Simulation summary

AuNa2Ag (I-4m2); LDA (remark: doubtful: it includes the strain energy of another functional's geometry); energy of mixing from AuAg3 and AuNa3 in the I4/mmm structure: -16.66 meV/atom
Au2NaAg5 (Cmmm); PBEsol (remark: doubtful: the cell and its end members may not have kept one structure); energy of mixing from AuAg3 and AuNa3 in the I4/mmm structure: 5.673 meV/atom